HSE06 run on an O vacancy with added H near the interface of amorphous ZrO2 on amorphous Al2O3, 0.1 Å into the amorphous Al2O3 from interface 1 (remark: one site in one model; the glass itself may hold the carrier; this method missed its lab check) finished: (0/-1) charge transition level above the VBM of amorphous ZrO2 = 4.65 eV
transition-state theory on HSE06-D3(BJ)//r2SCAN+rVV10 with a CCSD(T) cluster correction run on amorphous SiO2 surface with 4.1 OH groups per square nanometer, reaction O-H* + O-B(OEt)2* → (O)2B(OEt)* + EtOH (later ligand exchange; following O-H* + B(OEt)3 → O-B(OEt)2* + EtOH; the grafted B is bonded to one O of the surface), simulation cell of area 1.45 nm² (remark: r2SCAN+rVV10 missed its lab check on barriers; one patch of a glass that a learned potential made) finished: log₁₀(k/s⁻¹) for barrier crossing at 100 °C = -1.5, log₁₀(k/s⁻¹) for barrier crossing at 200 °C = 1.2, log₁₀(k/s⁻¹) for barrier crossing at 300 °C = 2.9, log₁₀(k/s⁻¹) for barrier crossing at 400 °C = 4.1
ωB97M-V/SMD//B3LYP-D4 run on attack of HF2⁻ on SiF3-CH2CH2SiH3 (a cluster representing SiC or SiCO) with Si–C cleavage in water, 3 added explicit waters, c(etchant) = 1 mol/L, along the associative path (remark: this method missed its lab check; B3LYP-D4 and ωB97M-V disagree, so the saddle may be misplaced) finished: gas-phase electronic component of the free-energy barrier at 25 °C = 48.4 kJ/mol, implicit-solvent correction to the activation free energy at 25 °C = -10.8 kJ/mol, ΔZPE‡ at 25 °C = 6.1 kJ/mol, thermal enthalpy contribution to ΔG‡ at 25 °C = -3.1 kJ/mol, contribution of the entropy of activation to ΔG‡ at 25 °C (−TΔS‡) = 64.2 kJ/mol
transition-state theory on ωB97M-V//r2SCAN+rVV10 run on bare amorphous Al2O3, ligand transfer O* + TiF4 → O-TiF3* + F*, which hands F to a top Al atom (originally bonded to 3 O), 1.11 nm² cell (remark: not checked against measurements; a higher saddle may lie on the way; one patch of a glass that a learned potential made) finished: common logarithm of the elementary-step rate constant in s⁻¹ at 150 °C, referenced to the adsorbed state = 7.2, common logarithm of the elementary-step rate constant in s⁻¹ at 250 °C, referenced to the adsorbed state = 8.2, common logarithm of the elementary-step rate constant in s⁻¹ at 350 °C, referenced to the adsorbed state = 8.9